First-principles data

PBEsol gives HfPt2O6 in P-31m (remark: doubtful) a hole effective mass (harmonic mean over directions) of 2.048 m₀.
LDA predicts that AuZn2AlTe4 in I-42m has a hole effective mass (harmonic mean over directions) of 0.151 m₀.
r²SCAN predicts that LuScO2S in P4mm, tetragonal (remark: doubtful) has a hole effective mass (harmonic mean over directions) of 1.024 m₀.
TM gives SrSn2Te3 in P-3m1 a hole effective mass (harmonic mean over directions) of 0.178 m₀.
mBEEF gives KAgH2F4 in I422, tetragonal (remark: doubtful) a hole effective mass (harmonic mean over directions) of 4.218 m₀.
mBJ predicts that LiCdPSe4 in I-4, tetragonal has a hole effective mass (harmonic mean over directions) of 1.016 m₀.
HSE06 gives Ba2MgS3 in Immm, orthorhombic (remark: doubtful) a hole effective mass (harmonic mean over directions) of 0.663 m₀.
vdW-DF2 gives Na2YAsO4 in P2/m, monoclinic a hole effective mass (harmonic mean over directions) of 1.129 m₀, a G_VRH of 51.05 GPa, an E_Hill of 127.1 GPa, a Poisson's ratio (Hill) of 0.245 and a vL (polycrystal) of 6.060 km/s.
PBEsol predicts that Al2SiS in I-42d has a hole effective mass (harmonic mean over directions) of 0.582 m₀, a G_VRH of 33.13 GPa, an E_Hill of 85.67 GPa, an elastic constant C11 of 95.56 GPa and an elastic constant C12 of 58.31 GPa.
r²SCAN predicts that SrCuInSe3 in P21/m (remark: doubtful) has a hole effective mass (harmonic mean over directions) of 0.833 m₀.
AK13 gives CdAlPS in R3m, rhombohedral a hole effective mass (harmonic mean over directions) of 0.507 m₀.
PBEsol predicts that CsIrSe2 in R3m, rhombohedral has a hole effective mass (harmonic mean over directions) of 0.787 m₀, a G_VRH of 34.03 GPa, an E_Hill of 86.61 GPa, an elastic constant C11 of 130.9 GPa and an elastic constant C12 of 48.21 GPa.
r²SCAN gives TiPdGe in F-43m a hole effective mass (harmonic mean over directions) of 0.769 m₀.
HISS+SOC predicts that In3GaP2Sb2 in Cm has a hole effective mass (harmonic mean over directions) of 0.110 m₀.
TASK predicts that MgThN2 in Pmmn, orthorhombic has a hole effective mass (harmonic mean over directions) of 1.206 m₀.
MS0 gives BaSWO6 in P3, trigonal (remark: doubtful) a hole effective mass (harmonic mean over directions) of 2.806 m₀.
HSE06 gives BeZnSi2SbP3 in P1, triclinic a hole effective mass (harmonic mean over directions) of 0.261 m₀ and a ΔH_mix relative to BeZnSi2P4 (I-4) and BeZnSi2Sb4 (I-4) of 48.98 meV/atom.
mBEEF predicts that Ra3Sr3Se2O4 in P-1, triclinic (remark: doubtful) has a hole effective mass (harmonic mean over directions) of 1.202 m₀.
PBEsol gives ordered Al0.5Ga0.5VO4 in Cm, monoclinic (remark: doubtful: two programs disagree under PBEsol) a hole effective mass (harmonic mean over directions) of 2.604 m₀.
LDA predicts that GaBAsSb in Cc, monoclinic (remark: doubtful: the gap is so narrow that the bands may be inverted) has a hole effective mass (harmonic mean over directions) of 0.133 m₀.
PBEsol predicts that ordered Sc0.5In0.5N in Pmm2, orthorhombic (remark: doubtful) has a hole effective mass (harmonic mean over directions) of 0.776 m₀.
r²SCAN predicts that In3Ga3PAs5 in Pmm2, orthorhombic has a hole effective mass (harmonic mean over directions) of 0.081 m₀.
PBEsol predicts that RbKO in F-43m (remark: doubtful) has a hole effective mass (harmonic mean over directions) of 3.364 m₀.
r²SCAN gives ordered Mg0.4Cd0.4Zn0.2Te in R3m, rhombohedral a hole effective mass (harmonic mean over directions) of 0.321 m₀, a G_VRH of 15.02 GPa, an E_Hill of 40.09 GPa, an elastic constant C11 of 63.91 GPa and an elastic constant C12 of 29.93 GPa.